{"compound": "HfCuSi", "space_group": "Pnma", "system": "(210) face", "method": "RPBE", "energy of nitrogen adsorption with the revised Perdew–Burke–Ernzerhof (RPBE) functional [eV]": -1.29}
{"compound": "Sc5Sb4Se", "space_group": "Immm", "method": "RPBE", "energy of nitrogen adsorption with the revised Perdew–Burke–Ernzerhof (RPBE) functional [eV]": 0.32}
{"compound": "EuMg2Ag", "space_group": "Cmcm", "system": "(010) face", "method": "RPBE", "energy of nitrogen adsorption with the revised Perdew–Burke–Ernzerhof (RPBE) functional [eV]": -0.74}
{"compound": "Zr4Co2In5", "space_group": "P2/m", "system": "(10-1) face", "method": "RPBE", "energy of nitrogen adsorption with the revised Perdew–Burke–Ernzerhof (RPBE) functional [eV]": -0.64}
{"compound": "Er3Sb2Se", "space_group": "Immm", "method": "RPBE", "energy of nitrogen adsorption with the revised Perdew–Burke–Ernzerhof (RPBE) functional [eV]": 0.41}
{"compound": "ZnInGeAs3", "space_group": "Cm", "method": "RPBE", "remark": "+1.42 eV on another face", "energy of nitrogen adsorption with the revised Perdew–Burke–Ernzerhof (RPBE) functional [eV]": 1.70}
{"compound": "Ba4O3", "space_group": "R-3m", "system": "(0001) face", "method": "RPBE", "energy of nitrogen adsorption with the revised Perdew–Burke–Ernzerhof (RPBE) functional [eV]": -0.45}
{"compound": "Ca7Pb3O2", "space_group": "Cmmm", "system": "(010) face", "method": "RPBE", "energy of nitrogen adsorption with the revised Perdew–Burke–Ernzerhof (RPBE) functional [eV]": 0.47}
{"compound": "YRhCd2", "space_group": "Cmcm", "system": "(010) face", "method": "RPBE", "energy of nitrogen adsorption with the revised Perdew–Burke–Ernzerhof (RPBE) functional [eV]": -0.38}
{"compound": "SmMgPt", "space_group": "P-62m", "method": "RPBE", "remark": "−0.89 eV on another face", "energy of nitrogen adsorption with the revised Perdew–Burke–Ernzerhof (RPBE) functional [eV]": -1.44}
{"compound": "Tm3S4", "space_group": "Cmmm", "system": "(201) face", "method": "RPBE", "energy of nitrogen adsorption with the revised Perdew–Burke–Ernzerhof (RPBE) functional [eV]": 0.62}
{"compound": "GdMn2Ge2", "space_group": "I4/mmm", "system": "(103) face", "method": "RPBE", "energy of nitrogen adsorption with the revised Perdew–Burke–Ernzerhof (RPBE) functional [eV]": 0.11}